DFT results

## AlCu3 (No. 194), neutral hydrogen interstitial, Al-rich case, periodic cell with 24 atoms
PET-OMAD-S (machine-learned potential) results
E_f: 0.25 eV

## Ca3MgO4 (No. 123), neutral antisite magnesium on the calcium sublattice (site 2 of 2), 32-atom cell, chemical potentials of the pure elements
TM results
remark: doubtful: it includes the strain energy of another functional's geometry
E_f: 0.74 eV

## As3S2Sc6Se (No. 12), neutral vacancy on the scandium sublattice (next to 3 As and 3 S), 36-atom cell, chemical potentials of the pure elements
HSE06 results
remark: doubtful: it includes the strain energy of another functional's geometry
E_f: 2.08 eV

## AsGa2In2P3 (No. 38), neutral vacancy on the phosphorus sublattice (site 2 of 2), 32-atom cell, chemical potentials of the pure elements
r2SCAN+D3(BJ)-ATM results
E_f: 2.75 eV

## Al4Au3GaLa2 (No. 115), neutral vacancy on the lanthanum sublattice, 30-atom cell, chemical potentials of the pure elements
MS-PBEl results
remark: doubtful: it includes the strain energy of another functional's geometry
E_f: 4.39 eV

## InNi8Sn2 (No. 71), neutral vacancy on the nickel sublattice (11-fold site), 33-atom cell, chemical potentials of the pure elements
PBEsol results
E_f: 0.93 eV

## Ag4Ba2BiSn3 (No. 115), neutral antisite bismuth on the silver sublattice (site 2 of 3), 30-atom cell, chemical potentials of the pure elements
r2SCAN results
remark: doubtful
E_f: 0.02 eV

## Pt2Si4TiW (No. 123), neutral antisite titanium on the platinum sublattice (next to 2 Pt, 8 Si and 4 W), 32-atom cell, chemical potentials of the pure elements
HSE06 results
remark: doubtful: it includes the strain energy of another functional's geometry
E_f: 1.23 eV

## C2Mo3N2Ti (No. 156), neutral vacancy on the molybdenum sublattice (site 1 of 3), 32-atom cell, chemical potentials of the pure elements
PBEsol results
E_f: 5.77 eV

## Ti6PtIn (Pm-3), neutral In-on-Ti antisite, 32-atom cell, from the pure elements
BEEF-vdW results
remark: doubtful: it includes the strain energy of another functional's geometry
E_f: 0.77 eV

## Ba4Bi5Sn2 (No. 2), neutral oxygen interstitial, 33-atom cell, chemical potentials of the pure elements
BLYP results
remark: doubtful: it includes the strain energy of another functional's geometry
E_f: -3.07 eV

## Au4SnY (No. 123), neutral vacancy on the yttrium sublattice, 24-atom cell, chemical potentials of the pure elements
r2SCAN results
E_f: 3.82 eV